First-principles data

- a Σ19(331) grain boundary in Cu with S for its roomy atom: LDA (VASP, on a learned potential's structure, mesh ang: 32) mean segregation energy ΔE_seg per point defect -0.53 eV
- 3× supercell of a Σ27(115) Cu GB with O_Cu at the large-volume site: HSE06 (our DFT code, on a learned potential's structure, coarse mesh) mean segregation energy ΔE_seg per point defect 0.0400 eV